Compound; System; Method; Remark; Quadrupole coupling C_Q of ¹⁷O [MHz]
a-InGaZnO4 at a low density of 5.53 g/cm³; O atom (bonded to 1 In, 2 Ga and 1 Zn at 1.90 to 2.19 Å), quenched sample no. 2, free of defects; HSE06 on r2SCAN geometries; "such values missed their lab check; a learned potential made the glass"; 3.46